## FeMgC2O6 (R-3)
GGA-PBEsol results
density of states within about 0.4 eV of the Fermi energy: 0.350 states/eV per atom
near-EF spin polarization: -100 %
maximum local spin moment: 3.490 μ_B

## Nb-Co-Ir compound Nb2CoIr (Pmn2_1)
r²SCAN results
density of states within about 0.4 eV of the Fermi energy: 0.687 states/eV per atom

## Ti-Nb-In compound Ti2NbIn (Fm-3m), Zr_Ti defect, on 1 of 16 sublattice sites
GGA-PBEsol results
density of states within about 0.4 eV of the Fermi energy: 0.975 states/eV per atom

## Cu8P (I4/mmm), neutral P-on-Cu antisite (next to 10 Cu and 2 P), 27-atom cell
r²SCAN results
density of states within about 0.4 eV of the Fermi energy: 0.306 states/eV per atom

## C15 TiCo2 (Fd-3m), As substituting for Ti, 1 in 8
WC results
density of states within about 0.4 eV of the Fermi energy: 1.430 states/eV per atom
near-EF spin polarization: -30.47 %
total spin magnetic moment of the cell: 9.483 μ_B
maximum local spin moment: 0.744 μ_B

## YRh2As2 (P4/nmm), neutral Rh interstitial, 30-atom cell
r²SCAN+SOC results
density of states within about 0.4 eV of the Fermi energy: 0.514 states/eV per atom

## Zr-Ir-Co compound Zr2IrCo3 (R-3m), neutral V_Ir defect, supercell of 24 atoms
r²SCAN results
density of states within about 0.4 eV of the Fermi energy: 0.987 states/eV per atom
near-EF spin polarization: -21.11 %
total spin magnetic moment of the cell: 13.7 μ_B
maximum local spin moment: 1.593 μ_B

## La2Rh3PtP4 (C222), neutral Pt-on-Rh antisite (4-fold site), 30-atom cell
rev-vdW-DF2 results
density of states within about 0.4 eV of the Fermi energy: 0.446 states/eV per atom

## cesium platinum oxide Cs3PtO4 (I4/mmm), F_O defect, on 1 of 16 sublattice sites
r²SCAN results
density of states within about 0.4 eV of the Fermi energy: 0.847 states/eV per atom

## magnesium yttrium tin nitride Mg2YSnN (P4/mmm), neutral Mg_i defect, supercell of 30 atoms
r²SCAN results
density of states within about 0.4 eV of the Fermi energy: 0.211 states/eV per atom

## Ta-Nb-W-Ru compound Ta3NbW2Ru2 (Pmm2)
r²SCAN+SOC results
remark: doubtful: the average over energy may be far from the value at the Fermi level itself, and can even change the other way
density of states within about 0.4 eV of the Fermi energy: 0.477 states/eV per atom

## Ta2NbMoSe8 (Imm2), P substituting for Se (site 4 of 4), 1 in 16
r²SCAN+D3(BJ) results
remark: doubtful: the cells may differ in a second way, such as a distortion that only some of them made, so their differences needn't come from the stated change
density of states within about 0.4 eV of the Fermi energy: 0.502 states/eV per atom

## Mg-La-Co-Al compound MgLaCoAl2 (P4/mmm), Pt_Co defect, on 1 of 8 sublattice sites
GGA-PBEsol results
density of states within about 0.4 eV of the Fermi energy: 0.442 states/eV per atom

## In2AgMnSe2S2 (Fmm2)
GGA-PBEsol results
density of states within about 0.4 eV of the Fermi energy: 0.301 states/eV per atom
near-EF spin polarization: -51.49 %
maximum local spin moment: 3.788 μ_B
enthalpy of mixing ΔH_mix from the I-42m end members MnAgIn2Se4 and MnAgIn2S4: 2.514 meV per atom

## CrCo2Zn2 (I4/mmm), neutral Cr vacancy, 25-atom cell
r²SCAN+rVV10 results
density of states within about 0.4 eV of the Fermi energy: 0.758 states/eV per atom

## lanthanum cobalt boride LaCo12B6 (R-3m)
r²SCAN results
density of states within about 0.4 eV of the Fermi energy: 0.677 states/eV per atom
near-EF spin polarization: -33.22 %
maximum local spin moment: 1.355 μ_B
experimental value: ordered moment 0.84 μB (for Co, 2 K, 18h site, conical structure, neutron diffraction)

## silver palladium indium antimonide Ag3Pd3InSb (Imm2)
GGA-PBEsol results
density of states within about 0.4 eV of the Fermi energy: 0.391 states/eV per atom
max. Γ phonon freq. (computed cell): 169.8 cm-1

## D022 Al3Ta
vdW-DF-C09 results
density of states within about 0.4 eV of the Fermi energy: 0.188 states/eV per atom

## YCaTeSe (R3m), neutral Y_Te defect, supercell of 28 atoms
WC results
density of states within about 0.4 eV of the Fermi energy: 0.502 states/eV per atom

## Y-Sc-Pt compound YSc2Pt9 (P4/mmm), Ta_Sc defect, on 1 of 4 sublattice sites
BEEF-vdW results
density of states within about 0.4 eV of the Fermi energy: 0.547 states/eV per atom

## Sc2Pt3CuSi4 (P-4m2), neutral Si-on-Pt antisite (5-fold site), 40-atom cell
HSE results
density of states within about 0.4 eV of the Fermi energy: 0.302 states/eV per atom

## Ca-La-Ir compound CaLa2Ir (R3m), Sr_La defect (site 1 of 2), on 1 of 14 sublattice sites
HISS results
density of states within about 0.4 eV of the Fermi energy: 0.734 states/eV per atom

## Zr-Pt-Pd compound Zr2PtPd5 (Pbam), neutral V_Pt defect, supercell of 32 atoms
MS-PBEl results
density of states within about 0.4 eV of the Fermi energy: 0.434 states/eV per atom

## Ba-Ag-Zn compound Ba2AgZn3 (Fmmm), neutral V_Ba defect (next to 2 Ag and 10 Zn), supercell of 24 atoms
WC results
density of states within about 0.4 eV of the Fermi energy: 0.656 states/eV per atom